formula	case	theory	remark	result
gaseous GaMe2	name: dimethylgallium	ωB97X-D3(BJ)	-	E_ZPE 1.914 eV
wurtzite GaN with Mg on 4.17% of the cation sites and Nb on 2.08% of the cation sites	stress-free, one quasi-random Ga45Mg2NbN48 cell	DFT-r2SCAN	the same calculation in r2SCAN+rVV10 missed its lab check	high-frequency dielectric constant perpendicular to the c axis 5.46; optical dielectric constant along the c-axis 5.64
amorphous carbon-doped silicon oxide (SiCOH) with a methyl/Si molar ratio of two thirds (represented by Si₂₇C₁₈O₄₅H₅₄)	reaction Si-O + HBr → Si-Br + H-O of one molecule with one Si-O bond, pre-reaction complex at a representative 1.61 Å Si–O bond, attacked Si coordinated by 4 O, leaving O by 2 Si at 145° to that bond	r²SCAN+rVV10	the glass is a bond-switching model	Si–O distance for the scissile bond (attacked to departing atom) 1.61 angstrom; distance from the molecule-derived Br to the attacked Si site 4.43 angstrom; internuclear distance r from the transferred H to the Br of the attacking molecule 1.45 angstrom; O···H distance (leaving atom to transferred atom) 4.26 angstrom
Ca-substituted wurtzite ZnO (8.33% cation-site substitution)	(0001) film, equibiaxial strain +3%, one SQS realization, cell contents Zn₄₄Ca₄O₄₈	DFT-PBEsol	the same calculation in r2SCAN+rVV10 missed its lab check	high-frequency dielectric constant perpendicular to the c axis 4.94; optical dielectric constant along the c-axis 4.94
a-TiO₂ with a surface OH coverage of 4.1 per nm²	reaction Ru(tmm)(CO)3 → Ru(tmm)(CO)2* + CO (Ru(tmm)(CO)3 = tricarbonyl(trimethylenemethane)ruthenium) at a full inhibitor layer of bis(dimethylamino)dimethylsilane (bound by SiMe2(NMe2)2 + H* → SiC4H12N* + C2H7N; 2.0 per nm²), at a gas pressure of 10 Pa, in a 1.46 nm² simulation cell	transition-state theory on rev-vdW-DF2//r²SCAN+rVV10	not checked against measurements; one patch of a glass that a learned potential made; with estimated vibrations	Arrhenius activation energy of the surface reaction starting from the adsorbed state at 250 °C 1.96 eV; log10 of the first-order rate constant for reaction of the adsorbed species, in s⁻¹, at 250 °C -6.1; common logarithm of the rate coefficient for the reverse process (per second) at 250 °C 10.8; Arrhenius activation energy of the gaseous product's desorption step, 250 °C 0.21 eV; base-10 logarithm of the product desorption rate constant in s⁻¹ at 250 °C 12.3; log10 γ (γ = reaction probability per collision) at 250 °C -20.0
aqueous [VO2(C2H4NO2)(H2O)]	distorted trigonal bipyramidal, singlet, ligand bound by 1 amine N and 1 carboxyl O; ligand, in any protonation state: glycinate	B3LYP-D4/C-PCM with no outer waters	-	O–H bond length of the H with the most positive partial charge 0.973 angstrom; zero point energy EZP 270.2 kJ mol⁻¹; ligancy of V 5
single gas-phase pair of neutral P and Sr atoms	state: lowest found, energy reference: free atoms	scalar-relativistic MP2	not checked against measurements; less sure, as one determinant describes the pair poorly	interaction energy ΔE_int at 2.4 Å -0.429 eV
the aqueous reaction HCl + Zr(OH)3(OSi(OH)3) → Si(OH)4 + ZrCl(OH)3	undissociated molecules at 1 mol/L in pure water, no explicit solvent	r²SCAN-D4/SMD//B3LYP-D4	checked against only a few measurements	reaction free energy at 25 °C -32.3 kJ mol⁻¹
gaseous OsS2	name: osmium disulfide	ωB97M-V without VV10//ωB97X-D3(BJ)	-	dipole moment μ 1.08 D
single gas-phase pair of neutral Y and In atoms	most stable electronic state found within the spin-unrestricted approach	scalar-relativistic CCSD(T)	unlike r2SCAN's	net number of unpaired electrons at 1.8 Å 0.00
4H-SiC	Nb substituting for C (Nb_{C}), 4H polytype, C k site, charge state +2, 1 unpaired electron, Nb relaxed off-site	DFT-PBEsol	from a small supercell, whose images affect the defect strongly	interatomic distance between Nb and the closest of the carbon atoms neighboring it or its unrelaxed position 2.28 angstrom; k_stretch(Nb–C) for the C closest to Nb among those adjacent to it or to its initial site 8.6 eV/Å²; length of each of the 2 shortest Nb–Si contacts, counting neighbors of Nb and of its unrelaxed position 2.34 angstrom; Nb–Si stretching force constant for the 2 nearest Si atoms among the neighbors of Nb and of its initial site 14.9 eV/Å²; d(Nb–Si) for the 3rd closest Si neighboring Nb or its starting site 2.34 angstrom; Nb–Si bond-stretching force constant (3rd closest Si atom among the neighbours of Nb and of its original site) 12.0 eV/Å²
low-density amorphous InGaZnO₄ (4.75 g/cm³)	O atom (bonded to 2 In and 1 Zn; 2.83 Å from the defect) at interstitial H (charge -1; as H on metal; nearest metals Ga at 1.6 Å, In at 2.9 Å, Zn at 2.9 Å, In at 3.1 Å and Zn at 3.1 Å)	HSE06 on r²SCAN geometries	such values missed their lab check; a learned potential made the glass; the structure isn't a minimum in HSE06; usually not the lowest form at this charge; includes a lasting rearrangement of the glass	¹⁷O quadrupole coupling C_Q (eQV_zz/h) 5.38 MHz